Co1 Ni2 Zn1 [No. 99]
functional: HSE06
calculated band gap: 0.00 eV

half-Heusler TiNiGe [No. 216], ε_[111] = +2.4%, uniaxial
functional: SCAN
calculated band gap: 0.65 eV

Au1 Pd2 Sn1 [No. 47]
functional: r2SCAN-L
calculated band gap: 0.00 eV

CO2 [Pa-3]
functional: HSE06+D3
calculated band gap: 8.56 eV

S [No. 63], under an applied pressure of 1.5 GPa
functional: vdW-DF2
calculated band gap: 1.15 eV
experiment: S (orthorhombic, Fddd) at ambient pressure: band gap 2.6 eV

Ir7 Ta1 [No. 225]
functional: PBEsol+SOC
calculated band gap: 0.00 eV

L12 TiIr₃, under an applied pressure of 4 GPa
functional: r2SCAN
calculated band gap: 0.00 eV

F6 Zn1 Zr1 [No. 163], in the unit cell of ZnTiF₆
functional: DD-RSH-CAM
calculated band gap: 12.38 eV